First-principles data

La<sub>5</sub>V<sub>3</sub>O<sub>7</sub>S<sub>6</sub> (Pmmn)
functional: DFT-r2SCAN
remark: the magnetic order is undecided
maximum local moment m<sub>max</sub>: 1.10 μB
saturation magnetization: 0.13 T
abs((N_↑ − N_↓)/(N_↑ + N_↓)) at E<sub>F</sub>: 100 %
lowest energy among non-FM spin configurations, referenced to FM: 0.0 meV per magnetic atom

Ta<sub>12</sub>V<sub>36</sub>BC<sub>12</sub> (Pm), non-spin-polarized
functional: DFT-r2SCAN
volume per atom: 12.1 Å3/atom

Mg8Ga16Si8SbAs31 (Cm)
functional: r2SCANh
ΔH<sub>f</sub>: -0.43 eV/atom

HfMn<sub>3</sub>Pd<sub>12</sub> (P4/mmm)
functional: DFT-r2SCAN
remark: the magnetic order is undecided
magnetic moment per atom: 0.00 μB per atom

CdAlSbTe (R3m)
functional: r2SCAN+rVV10
D<sub>calc</sub>: 5.11 g/cm^3
decomposition energy (negative if stable): 15 meV per atom
atomization energy per atom: 2.96 eV/atom

AgBiS (Pnma)
functional: DFT-r2SCAN
D<sub>calc</sub>: 6.79 g/cm^3
decomposition energy (negative if stable): 132 meV per atom
atomization energy per atom: 2.81 eV/atom

Ca<sub>2</sub>Rh<sub>3</sub>Ga<sub>5</sub> (Ibam)
functional: DFT-r2SCAN
D<sub>calc</sub>: 6.82 g/cm^3
decomposition energy (negative if stable): 3 meV per atom
atomization energy per atom: 4.18 eV/atom
total DOS at the Fermi energy: 0.53 per eV per atom

CuGePSe (R3m)
functional: RPBE
remark: −0.89 eV on another face
energy of hydrogen adsorption with the revised Perdew–Burke–Ernzerhof (RPBE) functional: 0.13 eV